r²SCAN+rVV10 gives BiHgO₂Cl (0001) (space group #166) an ionization potential (semilocal DFT) of 7.91 eV and a depth of the conduction band minimum below the vacuum level in semilocal DFT of 5.63 eV.

r²SCAN+rVV10 gives LiTlF₄ (112) (space group #88) an ionization potential (semilocal DFT) of 9.59 eV and a depth of the conduction band minimum below the vacuum level in semilocal DFT of 6.13 eV.